First-principles data

We ran B3LYP-D4/C-PCM on the first transition state in the aqueous cleavage of the Si-H bond of SiH(SiH3)2-H (a cluster model of silicon) by HO2⁻ (keeping its O-O bond) (3 further explicit waters, etchant at 1 mol/L, associative path; at this point: Si-O forms) and found that its Si-H distance (bond to the leaving group) is 1.539 Å, its magnitude of the imaginary frequency is 77 cm-1, its Si-O distance (forming bond) is 2.195 Å and its angle between the forming bond and the bond to the leaving group is 177 degrees.
When the gas-phase reaction Si(OCH3)3(CH2CH2CH3) + SiH(OSiH3)3 → SiH(OCH3)2(CH2CH2CH3) + Si(OCH3)(OSiH3)3 (second reactant: a molecular model of a hydride; surface modeled: silica) is calculated with ωB97X-D3(BJ), the Si-H distance (new bond in the first product) is 1.49 Å, the Si-H Mayer bond order (new bond in the first product) is 0.96, the Hirshfeld charge on the Si in the first product is 0.45 e, the Si-O distance (new bond in the second product) is 1.62 Å, the Si-O Mayer bond order (new bond in the second product) is 1.24 and the Hirshfeld charge on the Si at the reaction site in the second product is 0.60 e.
When the second intermediate in the aqueous cleavage of the Si-H bond of Si(AsH2)(SiH3)(OH)-H (a cluster model of silicon with arsenic) by F⁻ (3 further explicit waters, etchant at 1 mol/L, associative path; at this point: with the bond broken and a new group on the center) is calculated with B3LYP-D4/C-PCM, the Si-H distance (bond to the leaving group) is 3.404 Å, the Si-F distance (new bond) is 1.646 Å and the angle between the new bond and the bond to the leaving group is 104 degrees.
When the second intermediate in the aqueous cleavage of the Si-H bond of Si(GeH3)2(OH)-H (a cluster model of SiGe) by OH⁻ (3 further explicit waters, etchant at 1 mol/L, associative path; at this point: with the bond broken and a new group on the center) is calculated with B3LYP-D4/C-PCM, the Si-H distance (bond to the leaving group) is 3.452 Å.
We ran ωB97X-D3(BJ) on gaseous SiH3(NCO)⁻ (doublet, anion of: (isocyanato)silane) (remark: the ion is at best metastable) and found that its Si-H distance (center to ligand) is 1.504 Å, its Si-N distance is 1.685 Å, its smallest H-Si-H angle is 104 degrees, its largest H-Si-H angle is 105 degrees, its smallest H-Si-N angle is 112 degrees and its largest H-Si-N angle is 117 degrees.
When the vapor-phase oxidative addition (OA) step PtCl2(CO) + SiH4 → PtH(SiH3)Cl2(CO) is calculated with ωB97X-D3(BJ) (remark: a species has a lower, rearranged form; the bond is only partly broken in the product), the Si-H distance (broken bond, in the product) is 1.91 Å, the Si-H Mayer bond order (broken bond, in the product) is 0.30, the Pt-Si distance (new bond in the product) is 2.38 Å, the Pt-Si Mayer bond order (new bond in the product) is 0.70, the Pt-H distance (new bond in the product) is 1.59 Å and the Pt-H Mayer bond order (new bond in the product) is 0.61.
We ran B3LYP-D4/C-PCM on the third transition state in the aqueous cleavage of the Si-H bond of Si(GeH3)3-H (a cluster model of SiGe) by OH⁻ (3 further explicit waters, etchant at 1 mol/L, associative path; at this point: H transfer) and found that its Si-H distance (bond to the leaving group) is 3.400 Å and its magnitude of the imaginary frequency is 1077 cm-1.
We ran B3LYP-D4/C-PCM on the intermediate in the aqueous oxidation of the Si-H bond of SiH3-H by HO2⁻ (3 further explicit waters, etchant at 1 mol/L, multistep oxidation; at this point: adduct) and found that its Si-H distance (bond to the leaving group) is 1.497 Å, its Si-O distance (new bond) is 2.000 Å and its angle between the new bond and the bond to the leaving group is 86 degrees.
When gaseous SiH3(CF3) (name: (trifluoromethyl)silane) is calculated with ωB97X-D3(BJ), the Si-H distance (center to ligand) is 1.477 Å, the Si-C distance is 1.931 Å, the C-Si-H angle is 107 degrees and the H-Si-H angle is 112 degrees.
We ran ωB97X-V on the gas-phase reaction MoOCl4 + SiH(OSiH3)3 → MoH(OSi(OSiH3)3)Cl4 (second reactant: a molecular model of a hydride; surface modeled: silica) (remark: a species has a lower, rearranged form) and found that its Si-H distance (broken bond, in the product) is 4.46 Å, its Si-H Mayer bond order (broken bond, in the product) is 0.00, its Mo-H distance (new bond in the product) is 1.63 Å, its Mo-H Mayer bond order (new bond in the product) is 0.87, its Si-O distance (new bond in the product) is 1.68 Å and its Si-O Mayer bond order (new bond in the product) is 0.92.
We ran ωB97X-D3(BJ) on gaseous SiH3(NEtMe) (name: (ethylmethylamino)silane) and found that its Si-H distance (center to ligand) is 1.496 Å, its Si-N distance is 1.716 Å, its smallest H-Si-H angle is 107 degrees, its largest H-Si-H angle is 111 degrees, its smallest H-Si-N angle is 108 degrees and its largest H-Si-N angle is 115 degrees.
We ran B3LYP-D4/C-PCM on the intermediate in the aqueous cleavage of the Si-H bond of Si(OSiH3)3-H (a cluster model of silicon's native oxide) by HF with acetic acid (3 further explicit waters, etchant at 1 mol/L, its parts already together, associative path; at this point: adduct) and found that its Si-H distance (bond to the leaving group) is 1.475 Å, its Si-F distance (new bond) is 1.821 Å and its angle between the new bond and the bond to the leaving group is 85 degrees.
We ran ωB97X-D3(BJ) on gaseous SiH2(thf)⁺ (doublet, cation of: dihydrido(tetrahydrofuran)silicon) and found that its Si-H distance (center to ligand) is 1.481 Å, its Si-O distance is 1.763 Å, its H-Si-H angle is 116 degrees and its H-Si-O angle is 102 degrees.
We ran B3LYP-D4/C-PCM on the second transition state in the aqueous oxidation of the Si-H bond of Si(OSiH3)(SiH3)2-H (a cluster model of silicon's native oxide) by H2O2 (3 further explicit waters, etchant at 1 mol/L, multistep oxidation; at this point: H-O forms, Si-H breaks, O-O breaks and H transfer) and found that its Si-H distance (bond to the leaving group) is 1.603 Å and its magnitude of the imaginary frequency is 567 cm-1.
When gaseous SiH3(hfac) (name: (hexafluoroacetylacetonato)silane) is calculated with ωB97X-D3(BJ), the Si-H distance (center to ligand) is 1.478 Å, the shortest Si-O distance (center to ligand) is 1.693 Å, the longest Si-O distance (center to ligand) is 2.743 Å, the smallest H-Si-H angle is 109 degrees, the largest H-Si-H angle is 115 degrees and the smallest H-Si-O angle is 71 degrees.
We ran ωB97X-D3(BJ) on gaseous SiH3(OH) (name: silanol) and found that its Si-H distance (center to ligand) is 1.478 Å, its Si-O distance is 1.652 Å, its smallest H-Si-H angle is 108 degrees, its largest H-Si-H angle is 110 degrees, its smallest H-Si-O angle is 106 degrees and its largest H-Si-O angle is 112 degrees.
When the second transition state in the aqueous oxidation of the Si-H bond of Si(GeH3)F2-H (a cluster model of SiGe) by H2O2 (3 further explicit waters, etchant at 1 mol/L, multistep oxidation; at this point: H-O forms, Si-H breaks, O-O breaks and H transfer) is calculated with B3LYP-D4/C-PCM, the Si-H distance (bond to the leaving group) is 1.587 Å and the magnitude of the imaginary frequency is 662 cm-1.
When the second transition state in the aqueous cleavage of the Si-H bond of SiF3-H by HF2⁻ (3 further explicit waters, etchant at 1 mol/L, associative path; at this point: Si-F forms and 2 H transfers) is calculated with B3LYP-D4/C-PCM, the Si-H distance (bond to the leaving group) is 1.479 Å, the magnitude of the imaginary frequency is 109 cm-1, the Si-F distance (forming bond) is 2.267 Å and the angle between the forming bond and the bond to the leaving group is 79 degrees.
When the first intermediate in the aqueous oxidation of the Si-H bond of Si(OH)3-H by peracetic acid (3 further explicit waters, etchant at 1 mol/L, multistep oxidation; at this point: adduct) is calculated with B3LYP-D4/C-PCM, the Si-H distance (bond to the leaving group) is 1.480 Å.
We ran ωB97X-D3(BJ) on gaseous SiH2(NHtBu)2⁺ (doublet, cation of: bis(tert-butylamino)silane (BTBAS)) and found that its Si-H distance (center to ligand) is 1.470 Å, its shortest Si-N distance (center to ligand) is 1.681 Å, its longest Si-N distance (center to ligand) is 1.848 Å, its H-Si-H angle is 115 degrees, its smallest H-Si-N angle is 100 degrees and its largest H-Si-N angle is 117 degrees.
When the second transition state in the aqueous oxidation of the Si-H bond of SiH2F-H by peracetic acid (3 further explicit waters, etchant at 1 mol/L, multistep oxidation; at this point: H-O forms, Si-H breaks, O-O breaks and H transfer) is calculated with B3LYP-D4/C-PCM, the Si-H distance (bond to the leaving group) is 1.583 Å and the magnitude of the imaginary frequency is 564 cm-1.
When the second transition state in the aqueous cleavage of the Si-H bond of SiH(SiH3)2-H (a cluster model of silicon) by water (helped by ethylenediamine) (3 further explicit waters, etchant at 1 mol/L, associative path; at this point: Si-H breaks and H transfer) is calculated with B3LYP-D4/C-PCM, the Si-H distance (bond to the leaving group) is 1.982 Å and the magnitude of the imaginary frequency is 1141 cm-1.
When the first transition state in the aqueous cleavage of the Si-H bond of SiH(SiH3)2-H (a cluster model of silicon) by H2F3⁻ (3 further explicit waters, etchant at 1 mol/L, associative path; at this point: Si-F forms and 2 H transfers) is calculated with B3LYP-D4/C-PCM, the Si-H distance (bond to the leaving group) is 1.485 Å, the magnitude of the imaginary frequency is 136 cm-1, the Si-F distance (forming bond) is 2.124 Å and the angle between the forming bond and the bond to the leaving group is 82 degrees.
We ran B3LYP-D4/C-PCM on the intermediate in the aqueous oxidation of the Si-H bond of Si(OH)-H on an edge of a ten-atom cage cut from silicon and capped with H, as on a (100) face (a cluster model of silicon) by HO2⁻ (3 further explicit waters, etchant at 1 mol/L, multistep oxidation; at this point: adduct) and found that its Si-H distance (bond to the leaving group) is 1.557 Å.
We ran B3LYP-D4/C-PCM on the third transition state in the aqueous cleavage of the Si-H bond of Si-H at a corner of a ten-atom cage cut from silicon and capped with H, as on a (111) face (a cluster model of silicon) by F⁻ (3 further explicit waters, etchant at 1 mol/L, associative path; at this point: 2 H transfers) and found that its Si-H distance (bond to the leaving group) is 3.199 Å and its magnitude of the imaginary frequency is 1298 cm-1.
We ran ωB97X-D3(BJ) on the gas-phase abstraction SiHCl3 + CH3 → SiCl3 + CH4 and found that its Si-H distance (reacting bond in the first reactant) is 1.47 Å, its Si-H Mayer bond order (reacting bond in the first reactant) is 0.94 and its Hirshfeld charge on the Si in the first reactant is 0.35 e.
We ran ωB97X-D3(BJ) on gaseous SiHF3⁺ (doublet, cation of: trifluorosilane) and found that its Si-H distance is 1.959 Å, its Si-F distance (center to ligand) is 1.532 Å, its F-Si-F angle is 119 degrees, its smallest F-Si-H angle is 95 degrees and its largest F-Si-H angle is 96 degrees.
We ran B3LYP-D4/C-PCM on the second transition state in the aqueous cleavage of the Si-H bond of Si(SiH3)2(OH)-H (a cluster model of silicon) by OH⁻ (3 further explicit waters, etchant at 1 mol/L, associative path; at this point: Si-H breaks and 2 H transfers) and found that its Si-H distance (bond to the leaving group) is 2.528 Å and its magnitude of the imaginary frequency is 1152 cm-1.
We ran ωB97X-D3(BJ) on the vapor-phase oxidative addition (OA) step MoBr4 + SiH4 → MoH(SiH3)Br4 (remark: a species has a lower, rearranged form) and found that its Si-H distance (broken bond, in the product) is 2.16 Å, its Si-H Mayer bond order (broken bond, in the product) is 0.08, its Mo-Si distance (new bond in the product) is 2.53 Å, its Mo-Si Mayer bond order (new bond in the product) is 0.82, its Mo-H distance (new bond in the product) is 1.62 Å and its Mo-H Mayer bond order (new bond in the product) is 0.81.
When the reactant complex of the gas-phase ligand exchange SiH3N(CH3)2 + BCl3 → SiH2ClN(CH3)2 + BHCl2 (singlet) is calculated with ωB97X-D3(BJ), the Si-H distance (bond that the reaction breaks) is 1.47 Å, the Si-H Mayer bond order (bond that the reaction breaks) is 0.97, the B-Cl distance (bond that the reaction breaks) is 1.85 Å, the B-Cl Mayer bond order (bond that the reaction breaks) is 1.09, the Si-Cl distance (bond that the reaction forms) is 3.07 Å and the Si-Cl Mayer bond order (bond that the reaction forms) is 0.09.
When the gas-phase ligand exchange SiH2Cl2 + Al(N(CH3)2)3 → SiHCl2N(CH3)2 + AlH(N(CH3)2)2 is calculated with ωB97X-D3(BJ), the Si-H distance (reacting bond in the first reactant) is 1.47 Å, the Si-H Mayer bond order (reacting bond in the first reactant) is 0.94, the Hirshfeld charge on the Si in the first reactant is 0.35 e, the Al-N distance (reacting bond in the second reactant) is 1.78 Å, the Al-N Mayer bond order (reacting bond in the second reactant) is 1.11 and the Hirshfeld charge on the Al in the second reactant is 0.58 e.
We ran B3LYP-D4/C-PCM on the first transition state in the aqueous cleavage of the Si-H bond of SiH3-H by HF (3 further explicit waters, etchant at 1 mol/L, associative path; at this point: Si-F forms and 2 H transfers) and found that its Si-H distance (bond to the leaving group) is 1.560 Å, its magnitude of the imaginary frequency is 228 cm-1, its Si-F distance (forming bond) is 1.975 Å and its angle between the forming bond and the bond to the leaving group is 176 degrees.